Within hybrid DFT (HSE06), La 3d5/2 core-level photoemission in Ti$_{3}$La$_{4}$O$_{12}$ (R$\bar{3}$, rhombohedral) is found to have a binding energy from the valence band top of 827.17 eV.
Within DFT (r2SCAN), In 3d core-level photoemission in InCuTe$_{2}$ (I$\bar{4}$2d, tetragonal) (reference: indium, in space group 139) is found to have a binding energy from the valence band top of 444.72 eV, a binding energy shift of 0.82 eV, an initial state part of the shift of 0.36 eV and a screening part of the shift of 0.47 eV.
Within hybrid DFT (HSE06), Ag 3d5/2 core-level photoemission in AlAgO$_{2}$ (P6$_{3}$/mmc, hexagonal) is found to have a binding energy from the valence band top of 365.06 eV.
Within DFT (r2SCAN), Te 3d core-level photoemission in ordered ZnTe$_{0.75}$Se$_{0.25}$ (P$\bar{4}$3m, cubic) (reference: NiTe2, in space group 164) is found to have a binding energy from the valence band top of 572.25 eV, a binding energy shift of -0.37 eV, an initial state part of the shift of -1.42 eV and a screening part of the shift of 1.04 eV.
Te 3d core-level photoemission in ordered Cd$_{0.75}$Zn$_{0.25}$Te (P$\bar{4}$3m, cubic) (reference: NiTe2, in space group 164) was studied in DFT (r2SCAN), where its binding energy from the valence band top equals 572.08 eV, its binding energy shift equals -0.54 eV, its initial state part of the shift equals -1.47 eV and its screening part of the shift equals 0.93 eV.
O 1s core-level photoemission in brannerite-type V$_{2}$ZnO$_{6}$ (reference: IrO2, in space group 136) was studied in DFT (r2SCAN), where its binding energy from the valence band top equals 528.12 eV, its binding energy shift equals -1.88 eV, its initial state part of the shift equals -2.84 eV and its screening part of the shift equals 0.96 eV.
O 1s core-level photoemission in tetragonal rutile SnO$_{2}$ was studied in hybrid DFT (HSE06), where its binding energy from the valence band top equals 526.90 eV.
Within hybrid DFT (HSE06), the O 1s core level of BaZn(BO3)F (P-6) is found to have a binding energy from the valence band top of 527.41 eV.